{"compound": "Ba3MnN3", "space_group": "P63/m", "system": "Sr-on-Ba substitution (Sr_Ba), 1 out of 12", "method": "DFT (r2SCAN)", "lattice constant a [angstrom]": 8.140, "c-axis lattice parameter [angstrom]": 5.472, "average distance from the impurity site to the 4 nearest atoms [angstrom]": 2.687, "relative variation of the volume per atom [%]": -0.911}
{"compound": "KNa2NiO2", "space_group": "I4/mmm", "method": "DFT (PBEsol)", "lattice constant a [angstrom]": 4.630, "c-axis lattice parameter [angstrom]": 9.011, "mass per unit volume [g/cm3]": 3.022, "average nearest-neighbour interatomic distance [angstrom]": 2.123, "Na–neighbour distance averaged over the 4 closest atoms [angstrom]": 2.370}
{"compound": "NaLiTe", "space_group": "P-62m", "system": "As-on-Te substitution (As_Te) (next to 6 Li and 3 Na), 1 out of 9", "method": "DFT (r2SCAN)", "lattice constant a [angstrom]": 7.427, "c-axis lattice parameter [angstrom]": 4.544, "average distance from the impurity site to the 9 nearest atoms [angstrom]": 2.918, "relative variation of the volume per atom [%]": -1.925}
{"compound": "RuIr4Co3", "space_group": "P4/mmm", "method": "DFT (r2SCAN)", "lattice constant a [angstrom]": 2.686, "c-axis lattice parameter [angstrom]": 14.46, "mass per unit volume [g/cm3]": 16.66, "average nearest-neighbour interatomic distance [angstrom]": 2.610, "smallest interatomic separation [angstrom]": 2.592}
{"compound": "KBaSb", "space_group": "P31m", "system": "Sn-on-Sb substitution (Sn_Sb) (next to 3 Ba and 6 K), 1 out of 18", "method": "DFT (r2SCAN)", "lattice constant a [angstrom]": 9.051, "c-axis lattice parameter [angstrom]": 5.214, "average distance from the impurity site to the 9 nearest atoms [angstrom]": 3.566, "relative variation of the volume per atom [%]": 0.276}
{"compound": "Sr3Mg4La", "space_group": "P4/mmm", "method": "DFT (r2SCAN)", "lattice constant a [angstrom]": 4.137, "c-axis lattice parameter [angstrom]": 16.55, "mass per unit volume [g/cm3]": 2.925, "average nearest-neighbour interatomic distance [angstrom]": 3.553, "Mg–neighbour distance averaged over the 8 closest atoms [angstrom]": 3.585}
{"compound": "Zr3SiC", "space_group": "Cmcm", "system": "As-on-Si substitution (As_Si), As doping level: 25%", "method": "DFT (r2SCAN)", "lattice constant a [angstrom]": 3.512, "b [angstrom]": 11.18, "c-axis lattice parameter [angstrom]": 8.798, "average distance from the impurity site to the 8 nearest atoms [angstrom]": 2.843, "relative variation of the volume per atom [%]": 0.006}
{"compound": "HfTa3C3", "space_group": "R3m", "system": "Nb-on-Ta substitution (Nb_Ta) (site 3 of 3), 1 out of 12", "method": "DFT (r2SCAN)", "lattice constant a [angstrom]": 3.161, "c-axis lattice parameter [angstrom]": 30.80, "average distance from the impurity site to the 3 nearest atoms [angstrom]": 2.197, "relative variation of the volume per atom [%]": 0.112}
{"compound": "GaAl2N2As", "space_group": "P3m1", "system": "Cd-on-Al substitution (Cd_Al) (site 3 of 4), 1 out of 16", "method": "DFT (r2SCAN)", "lattice constant a [angstrom]": 3.382, "c-axis lattice parameter [angstrom]": 17.11, "average distance from the impurity site to the 4 nearest atoms [angstrom]": 2.230, "relative variation of the volume per atom [%]": 1.440}
{"compound": "PZT 50/50 (Pb2ZrTiO6)", "space_group": "R3m", "method": "DFT (r2SCAN)", "lattice constant a [angstrom]": 5.735, "c-axis lattice parameter [angstrom]": 14.24}
{"compound": "MoRu4Co3", "space_group": "Cmm2", "system": "W-on-Mo substitution (W_Mo), 1 out of 4", "method": "DFT (r2SCAN)", "lattice constant a [angstrom]": 5.332, "b [angstrom]": 8.314, "c-axis lattice parameter [angstrom]": 4.605, "average distance from the impurity site to the 12 nearest atoms [angstrom]": 2.635, "relative variation of the volume per atom [%]": 0.080}
{"compound": "Mg2LaY2", "space_group": "Cmcm", "method": "DFT (r2SCAN)", "lattice constant a [angstrom]": 3.837, "b [angstrom]": 28.25, "c-axis lattice parameter [angstrom]": 5.580, "mass per unit volume [g/cm3]": 4.011, "average nearest-neighbour interatomic distance [angstrom]": 3.310, "smallest interatomic separation [angstrom]": 3.272}
{"compound": "FeCoB2", "space_group": "Amm2", "system": "Mn-on-Fe substitution (Mn_Fe), 1 out of 6", "method": "DFT (PBEsol)", "lattice constant a [angstrom]": 2.985, "b [angstrom]": 2.833, "c-axis lattice parameter [angstrom]": 7.260, "average distance from the impurity site to the 7 nearest atoms [angstrom]": 2.119, "relative variation of the volume per atom [%]": 0.458}
{"compound": "HfRh4NiZn2", "space_group": "P4/mmm", "method": "DFT (r2SCAN)", "lattice constant a [angstrom]": 4.289, "c-axis lattice parameter [angstrom]": 6.079}
{"compound": "ScCu9Ga2", "space_group": "R-3m", "method": "DFT (PBEsol)", "lattice constant a [angstrom]": 4.823, "c-axis lattice parameter [angstrom]": 23.48}
{"compound": "trivanadium tetrasulfide (V3S4)", "space_group": "P63/m", "system": "B-on-S substitution (B_S) (6-fold site), 1 out of 16", "method": "DFT (r2SCAN)", "lattice constant a [angstrom]": 8.984, "c-axis lattice parameter [angstrom]": 3.255, "average distance from the impurity site to the 6 nearest atoms [angstrom]": 2.240, "relative variation of the volume per atom [%]": -1.643}
{"compound": "K2NiF4-type Ba2ZrO4", "system": "W-on-Zr substitution (W_Zr), 1 out of 5", "method": "DFT (r2SCAN)", "lattice constant a [angstrom]": 4.174, "c-axis lattice parameter [angstrom]": 13.44, "relative variation of the volume per atom [%]": -1.323}
{"compound": "zinc orthovanadate (Zn3V2O8)", "space_group": "Cmce", "system": "Cu-on-vanadium substitution (Cu_V), 1 out of 4", "method": "DFT (r2SCAN)", "lattice constant a [angstrom]": 6.061, "b [angstrom]": 11.54, "c-axis lattice parameter [angstrom]": 8.287, "average distance from the impurity site to the 4 nearest atoms [angstrom]": 1.835, "relative variation of the volume per atom [%]": 0.681}
{"compound": "TiGaF5", "space_group": "C2/c", "system": "Cl-on-F substitution (Cl_F) (site 3 of 3), 1 out of 20", "method": "DFT (PBEsol)", "lattice constant a [angstrom]": 9.184, "b [angstrom]": 7.521, "c-axis lattice parameter [angstrom]": 7.485, "average nearest-neighbor distance at the doped site [angstrom]": 2.385, "relative variation of the volume per atom [%]": 5.226}
{"compound": "HfTi3C2Si2", "space_group": "Pm", "method": "DFT (r2SCAN)", "lattice constant a [angstrom]": 5.345, "b [angstrom]": 3.139, "c-axis lattice parameter [angstrom]": 6.581}
{"compound": "A15 Nb3Bi", "method": "DFT (r2SCAN)", "lattice constant a [angstrom]": 5.351, "measured": "a = 5.32 Å (A15)"}
{"compound": "double perovskite Sr2IrCuO6", "method": "DFT (r2SCAN)", "remark": "not the ground state", "lattice constant a [angstrom]": 5.390, "c-axis lattice parameter [angstrom]": 8.414}
{"compound": "In3Al4As4Sb3", "space_group": "Cm", "method": "DFT (r2SCAN)", "lattice constant a [angstrom]": 7.429, "b [angstrom]": 4.288, "c-axis lattice parameter [angstrom]": 24.69}
{"compound": "ZrSn2Se6", "space_group": "P-31m", "method": "HSE06+D3", "lattice constant a [angstrom]": 6.612, "c-axis lattice parameter [angstrom]": 6.422, "mass per unit volume [g/cm3]": 5.480, "average nearest-neighbour interatomic distance [angstrom]": 2.700, "mean layer spacing [angstrom]": 6.422}